{"compound": "K2TiH5", "space_group": "P4/mmm", "method": "HISS", "remark": "doubtful: the run may have ended in a false, metastable or unconverged electronic or spin state", "calculated band gap [eV]": 0.00}